ErCrF6 (Fm-3m) by r2SCAN+U (on a learned potential's structures, which DFT didn't relax again where its forces were small, with any size correction from that potential's own relaxations) → F vacancy migration barrier along the lowest-energy path 0.771 eV